DFT results

Formula & Symmetry & Method & Theoretical bandgap [eV] \\
\hline
Zr$_2$WN$_3$ & P-3m1 & HSE06 & 0.0 \\